Computed values

With PBEsol on HSE06 geometries, we obtain for a strontium dopant on an aluminum site (Sr_Al) in aluminum nitride (charge +2, spin 3/2, about Cs symmetry, nucleus: N with 4 Al at 1.85 to 1.91 Å, 2.78 Å from the atom with the most spin, mean of 2 alike) (remark: the ground state is unsure) a ¹⁴N isotropic hyperfine coupling constant of 0.85 MHz, a nitrogen-14 anisotropic hyperfine parameter (A∥ − a)/2 of 1.25 MHz and a spin density integrated over the atom's Voronoi cell of 0.074 electrons.